DFT results

ordered Mg<sub>0.5</sub>Hg<sub>0.5</sub>Se (C2/m, monoclinic) was studied in evGW@r²SCAN, where its computed smallest direct gap equals 2.730 eV.

Within HSE03, PbSnSSe (R3m, rhombohedral) is found to have a computed smallest direct gap of 0.336 eV.

Within r²SCAN+D4, B<sub>2</sub>NP (P-4m2, tetragonal) is found to have a computed smallest direct gap of 0.687 eV.

Within DFT-HSE06, KCuS (Cmcm, orthorhombic) is found to have a computed smallest direct gap of 3.130 eV and a hole mass (harmonic mean over directions) of 1.505 m_e.